Compound  Space group  System  Method  Remark  Integrated spin density summed over all Co sites [electrons]  Integrated spin density summed over all Hf sites [electrons]  Integrated spin density summed over all O sites [electrons]  Integrated spin density summed over all Zr sites [electrons]
ordered Hf0.5Zr0.5O2  Pc, no. 7  substitutional Co impurity at the Hf site, polar orthorhombic, Hf–Zr ordered on alternate (001) planes, defect charge +1, spin 1, roughly C1-symmetric  DD-PBE0 on HSE06 geometries  a lower, rearranged state exists; the ground state is unsure  1.07  -0.01  0.93  0.00